Relaxed structures from a DFT study of Sc on Zr's site next to a vacancy of O in ZrO2 (P21/c)

They can include metastable forms and reference structures, such as a clean host or a free molecule. Learned potentials proposed many of the starting structures, and made any amorphous part.

A periodic cell (O95ScZr47, charge +1), relaxed in r2SCAN:
143
Lattice="-4.2817 -10.4501 -5.2588 4.2817 -10.4501 5.2588 -11.1779 5.2251 5.2588" pbc="T T T"
Zr -3.382 -10.235 -3.745
O -4.961 -9.104 -2.753
O -4.484 -11.776 -2.512
O -4.472 -6.576 -2.518
O -7.743 -9.505 -1.879
O -2.656 -14.843 -1.783
O -2.633 -9.572 -1.823
O -2.618 -4.336 -1.824
Zr -6.056 -10.668 -1.525
Zr -6.038 -5.453 -1.538
Zr -3.835 -13.281 -1.109
Zr -8.968 -8.051 -1.101
Zr -3.809 -8.057 -1.102
O -2.07 -17.546 -0.928
O -7.262 -12.152 -0.785
O -2.096 -12.208 -0.831
O -12.37 -6.989 -0.824
O -2.077 -6.958 -0.786
O -7.246 -6.937 -0.8
O -0.218 -19.666 -0.113
O -5.402 -14.413 -0.107
O -0.235 -14.417 -0.129
O -10.536 -9.187 -0.113
O -5.363 -9.178 -0.109
O -0.256 -9.2 -0.116
O -10.544 -3.955 -0.111
O -5.381 -3.954 -0.131
O -0.238 -3.965 -0.116
O -4.908 -11.722 0.121
O -10.057 -6.492 0.119
O -4.91 -6.496 0.111
O -3.077 -13.933 0.824
O -8.195 -8.742 0.793
O -3.016 -8.727 0.823
O -13.371 -3.483 0.82
O -8.208 -3.502 0.805
O -3.048 -3.495 0.793
Zr -1.318 -18.121 1.073
Zr -1.354 -12.872 1.096
Zr -6.492 -12.835 1.111
Zr -11.631 -7.628 1.099
Zr -6.488 -7.616 1.103
Zr -1.321 -7.605 1.098
Zr -11.65 -2.397 1.104
Zr -6.492 -2.395 1.1
Zr -1.342 -2.359 1.086
Zr 0.893 -10.345 1.397
Zr 0.897 -15.46 1.524
Zr -9.403 -10.241 1.523
Zr -4.237 -10.228 1.53
Zr -9.407 -5.009 1.534
Zr -4.266 -4.992 1.503
Zr 0.897 -4.994 1.529
Zr -4.261 0.212 1.528
Zr -4.253 -15.443 1.553
O -2.546 -16.616 1.774
O -7.677 -11.335 1.836
O -2.477 -11.299 1.811
O -12.82 -6.095 1.796
O -7.692 -6.126 1.844
O -2.542 -6.103 1.804
O -7.681 -0.882 1.814
O -2.558 -0.91 1.865
O -5.824 -14.323 2.528
O -0.677 -14.341 2.498
O -10.983 -9.128 2.514
O -5.805 -9.106 2.519
O -10.983 -3.887 2.516
O -5.841 -3.878 2.508
O -0.68 -3.858 2.515
O -5.832 1.34 2.525
O -0.32 -9.142 2.642
O -5.354 -17.017 2.743
O -10.503 -11.8 2.746
O -0.165 -11.796 2.722
O -10.503 -6.587 2.737
O -5.349 -6.564 2.748
O -0.251 -6.537 2.743
O -5.351 -1.339 2.746
O -5.331 -11.786 2.751
O -10.507 -1.353 2.753
O -3.482 -14.796 3.425
O -8.635 -9.555 3.435
O -3.448 -9.541 3.435
O -3.513 -4.316 3.418
O -8.657 -14.806 3.454
O -8.665 -4.352 3.461
O -8.661 0.846 3.453
Zr -6.928 -15.895 3.743
Zr -12.083 -10.678 3.713
Zr -6.92 -10.673 3.741
Zr -1.755 -10.681 3.744
Zr -12.101 -5.454 3.698
Zr -6.925 -5.442 3.739
Zr -1.825 -5.399 3.714
Zr -12.074 -0.213 3.732
Zr -6.933 -0.231 3.74
Zr -9.834 -8.076 4.144
Zr -9.848 -13.296 4.155
Zr -4.688 -13.285 4.16
Zr 0.512 -13.261 4.156
Zr -4.693 -8.051 4.156
Zr -9.844 -2.832 4.165
Zr -4.702 -2.814 4.165
Zr -9.826 2.372 4.162
Zr 0.347 -7.892 4.254
O -2.952 -12.18 4.435
O -8.121 -12.177 4.453
O 2.172 -12.077 4.483
O -8.153 -6.911 4.509
O -2.964 -6.945 4.458
O -8.115 -1.764 4.453
O -6.278 -9.168 5.149
O -6.268 -3.95 5.146
O -1.153 -9.159 5.168
O -10.96 -6.518 5.331
O -10.981 -11.732 5.37
O -5.782 -11.719 5.376
O -0.633 -11.709 5.368
O -5.798 -6.488 5.376
O -0.639 -6.493 5.379
O -10.932 -1.277 5.387
O -5.792 -1.273 5.379
O -10.879 3.911 5.388
O 1.285 -8.867 5.879
O -9.104 -8.692 6.089
O -3.96 -8.708 6.087
O -9.111 -3.506 6.146
O -3.932 -3.492 6.069
O -9.081 1.732 6.09
Zr -7.378 -7.592 6.39
Zr -2.259 -7.626 6.393
Zr -7.37 -2.409 6.381
Zr -5.139 -10.239 6.789
Zr -5.131 -4.995 6.787
O -8.557 -11.329 7.081
O -3.397 -6.085 7.079
O -8.545 -0.859 7.057
O -8.575 -6.029 7.196
O -6.71 -9.115 7.773
O -6.702 -3.89 7.784
O -6.173 -6.607 7.993
Sc -7.584 -5.541 9.031

A periodic cell (O95ScZr47, net moment 1 μB), relaxed in r2SCAN:
143
Lattice="-4.2817 -10.4501 -5.2588 4.2817 -10.4501 5.2588 -11.1779 5.2251 5.2588" pbc="T T T"
Zr -3.406 -10.231 -3.759
O -4.963 -9.114 -2.749
O -4.468 -11.797 -2.508
O -4.474 -6.575 -2.514
O -2.627 -14.804 -1.81
O -7.783 -9.589 -1.819
O -2.634 -9.566 -1.832
O -2.597 -4.27 -1.831
Zr -6.048 -10.667 -1.531
Zr -6.068 -5.468 -1.538
Zr -3.809 -13.286 -1.092
Zr -8.976 -8.067 -1.106
Zr -3.813 -8.059 -1.106
O -2.073 -17.424 -0.827
O -7.232 -12.189 -0.83
O -2.089 -12.18 -0.809
O -7.246 -6.973 -0.819
O -12.418 -6.943 -0.807
O -2.098 -6.943 -0.804
O -0.207 -19.595 -0.102
O -5.39 -14.41 -0.115
O -0.241 -14.393 -0.117
O -10.557 -9.179 -0.115
O -5.391 -9.185 -0.122
O -0.239 -9.176 -0.115
O -10.542 -3.955 -0.115
O -5.399 -3.97 -0.118
O -0.258 -3.957 -0.112
O -4.913 -11.718 0.119
O -10.074 -6.498 0.117
O -4.917 -6.495 0.116
O -3.064 -13.936 0.818
O -8.215 -8.721 0.802
O -3.061 -8.716 0.812
O -13.351 -3.503 0.814
O -8.214 -3.494 0.815
O -3.059 -3.459 0.768
Zr -1.323 -18.075 1.092
Zr -6.491 -12.843 1.102
Zr -1.336 -12.838 1.102
Zr -11.659 -7.612 1.105
Zr -6.489 -7.619 1.101
Zr -1.327 -7.626 1.106
Zr -11.643 -2.389 1.109
Zr -6.5 -2.386 1.114
Zr -1.321 -2.428 1.153
Zr -4.254 -15.459 1.526
Zr 0.908 -15.444 1.52
Zr -9.406 -10.225 1.527
Zr -4.252 -10.23 1.527
Zr -9.409 -5.006 1.527
Zr -4.241 -5.005 1.525
Zr 0.911 -5.011 1.526
Zr -4.246 0.218 1.52
Zr 0.927 -10.253 1.571
O -2.52 -16.547 1.807
O -7.679 -11.329 1.817
O -2.524 -11.324 1.818
O -12.855 -6.103 1.81
O -7.687 -6.117 1.823
O -2.517 -6.096 1.811
O -7.685 -0.875 1.822
O -2.51 -0.877 1.767
O -5.825 -14.327 2.514
O -0.686 -14.348 2.51
O -10.984 -9.102 2.513
O -5.826 -9.1 2.51
O -0.671 -9.12 2.513
O -10.979 -3.881 2.516
O -5.82 -3.879 2.507
O -0.668 -3.894 2.526
O -5.829 1.343 2.515
O -10.498 -11.789 2.745
O -10.518 -6.561 2.748
O -5.344 -6.561 2.74
O -0.194 -6.582 2.748
O -5.354 -1.34 2.745
O -5.346 -17.021 2.75
O -5.349 -11.79 2.75
O -0.205 -11.814 2.764
O -10.505 -1.343 2.755
O -8.638 -14.784 3.436
O -3.502 -14.803 3.446
O -3.502 -9.573 3.445
O -8.642 -9.549 3.427
O -8.646 -4.337 3.434
O -3.484 -4.336 3.423
O 1.631 -9.631 3.5
O -8.664 0.888 3.45
Zr -6.925 -15.894 3.734
Zr -12.071 -10.667 3.734
Zr -6.925 -10.666 3.736
Zr -1.776 -10.666 3.736
Zr -1.766 -5.458 3.738
Zr -12.086 -5.435 3.733
Zr -6.922 -5.442 3.731
Zr -12.077 -0.22 3.738
Zr -6.937 -0.215 3.736
Zr -9.871 2.419 4.144
Zr -9.836 -13.281 4.161
Zr -4.689 -13.282 4.157
Zr 0.388 -13.321 4.151
Zr -9.84 -8.05 4.16
Zr -4.692 -8.056 4.158
Zr 0.485 -8.081 4.156
Zr -9.842 -2.842 4.163
Zr -4.684 -2.83 4.153
O -2.962 -6.961 4.444
O -8.115 -12.165 4.462
O -2.956 -12.189 4.45
O -8.136 -6.917 4.484
O -8.118 -1.736 4.454
O -6.262 -9.181 5.142
O -1.11 -9.189 5.146
O -6.259 -3.955 5.139
O -11.092 3.949 5.326
O -10.93 -11.696 5.373
O -5.78 -11.718 5.382
O -0.624 -11.73 5.375
O -10.94 -6.49 5.389
O -5.787 -6.492 5.365
O -0.632 -6.496 5.378
O -10.933 -1.271 5.38
O -5.782 -1.266 5.373
O -9.072 -8.742 6.045
O -3.934 -8.713 6.074
O 1.208 -8.692 6.093
O -9.069 -3.524 6.087
O -3.929 -3.489 6.06
O -9.117 1.757 6.078
Zr -7.363 -7.6 6.386
Zr -2.202 -7.619 6.363
Zr -7.351 -2.392 6.363
Zr -5.129 -10.221 6.789
Zr -5.119 -5.014 6.788
O -8.56 -11.334 7.096
O -3.38 -6.095 7.071
O -8.543 -0.873 7.069
O -8.604 -6.211 7.199
O -6.707 -9.105 7.776
O -6.687 -3.874 7.769
O -6.177 -6.565 7.978
Sc -7.724 -5.339 8.934

A periodic cell (O95ScZr47, charge -1), relaxed in r2SCAN:
143
Lattice="-4.2817 -10.4501 -5.2588 4.2817 -10.4501 5.2588 -11.1779 5.2251 5.2588" pbc="T T T"
Zr -3.384 -10.236 -3.764
O -4.955 -9.114 -2.764
O -4.483 -11.793 -2.507
O -4.475 -6.58 -2.517
O -2.634 -14.796 -1.811
O -7.784 -9.572 -1.811
O -2.634 -9.584 -1.813
O -2.641 -4.373 -1.805
Zr -6.053 -10.671 -1.531
Zr -6.046 -5.446 -1.53
Zr -3.821 -13.28 -1.105
Zr -8.971 -8.054 -1.104
Zr -3.811 -8.065 -1.113
O -2.095 -17.404 -0.817
O -7.243 -12.189 -0.82
O -2.092 -12.185 -0.813
O -12.393 -6.965 -0.815
O -7.238 -6.962 -0.812
O -2.082 -6.973 -0.821
O -0.223 -19.619 -0.162
O -5.394 -14.403 -0.118
O -0.249 -14.401 -0.119
O -10.545 -9.18 -0.118
O -5.394 -9.179 -0.124
O -0.234 -9.18 -0.114
O -10.541 -3.961 -0.116
O -5.401 -3.96 -0.105
O -0.243 -3.963 -0.119
O -4.918 -11.715 0.119
O -10.067 -6.495 0.118
O -4.909 -6.494 0.114
O -3.068 -13.934 0.818
O -8.22 -8.712 0.822
O -3.07 -8.712 0.816
O -13.351 -3.507 0.827
O -8.221 -3.485 0.827
O -3.074 -3.491 0.831
Zr -1.324 -18.079 1.082
Zr -6.491 -12.847 1.105
Zr -1.333 -12.84 1.106
Zr -11.651 -7.621 1.102
Zr -6.484 -7.615 1.101
Zr -1.334 -7.622 1.104
Zr -11.645 -2.396 1.1
Zr -6.489 -2.392 1.109
Zr -1.337 -2.381 1.089
Zr -4.245 -15.459 1.527
Zr 0.9 -15.454 1.524
Zr -9.4 -10.227 1.526
Zr -4.254 -10.229 1.528
Zr 0.926 -10.225 1.546
Zr -9.409 -5.009 1.529
Zr -4.255 -5.004 1.531
Zr 0.9 -4.999 1.521
Zr -4.253 0.223 1.526
O -2.515 -16.552 1.811
O -7.677 -11.323 1.811
O -2.531 -11.327 1.816
O -12.826 -6.103 1.817
O -7.675 -6.099 1.815
O -2.525 -6.101 1.812
O -7.672 -0.859 1.803
O -2.529 -0.871 1.818
O -5.824 -14.33 2.514
O -0.676 -14.335 2.512
O -10.98 -9.116 2.511
O -5.832 -9.105 2.51
O -0.698 -9.108 2.511
O -10.975 -3.882 2.517
O -5.837 -3.88 2.536
O -0.678 -3.881 2.513
O -5.829 1.35 2.514
O -10.541 -11.852 2.738
O -5.35 -11.796 2.749
O -0.203 -11.797 2.749
O -10.503 -6.575 2.748
O -5.351 -6.571 2.741
O -0.197 -6.573 2.742
O -10.5 -1.342 2.748
O -5.351 -1.344 2.749
O -5.331 -17.018 2.752
O -8.671 -14.81 3.446
O -3.509 -9.581 3.449
O 1.641 -9.561 3.434
O -8.664 0.883 3.447
O -3.497 -14.803 3.45
O -8.669 -9.596 3.453
O -8.659 -4.364 3.456
O -3.506 -4.353 3.452
Zr -6.937 -15.899 3.726
Zr -12.09 -10.673 3.731
Zr -6.926 -10.677 3.742
Zr -1.772 -10.672 3.733
Zr -6.928 -5.452 3.74
Zr -12.08 -5.444 3.736
Zr -1.769 -5.446 3.731
Zr -12.078 -0.22 3.733
Zr -6.936 -0.21 3.727
Zr -9.848 -13.3 4.141
Zr 0.472 -8.077 4.145
Zr -9.87 2.431 4.149
Zr -4.688 -13.285 4.159
Zr 0.484 -13.276 4.166
Zr -9.846 -8.06 4.162
Zr -4.695 -8.057 4.161
Zr -9.835 -2.832 4.161
Zr -4.69 -2.834 4.17
O -8.091 -12.2 4.437
O -2.958 -12.194 4.446
O -8.115 -6.974 4.434
O -2.962 -6.963 4.44
O -8.096 -1.752 4.415
O 2.191 -12.22 4.454
O -6.265 -9.189 5.144
O -1.112 -9.185 5.142
O -6.282 -3.964 5.193
O -10.94 -11.702 5.372
O -5.774 -11.72 5.38
O -0.636 -11.718 5.381
O -10.942 -6.495 5.376
O -5.793 -6.501 5.357
O -0.638 -6.485 5.377
O -10.936 -1.27 5.374
O -5.778 -1.261 5.376
O -10.92 3.933 5.398
O -9.097 -8.71 6.08
O -3.941 -8.705 6.075
O 1.215 -8.71 6.075
O -9.082 -3.471 6.084
O -3.929 -3.486 6.071
O -9.094 1.743 6.073
Zr -7.367 -7.589 6.38
Zr -2.209 -7.607 6.362
Zr -7.341 -2.383 6.363
Zr -5.129 -10.22 6.789
Zr -5.146 -4.998 6.793
O -8.543 -11.322 7.066
O -8.551 -6.098 7.057
O -3.374 -6.102 7.086
O -8.55 -0.856 7.066
O -6.71 -9.092 7.776
O -6.209 -6.539 7.989
Sc -7.832 -5.466 8.998
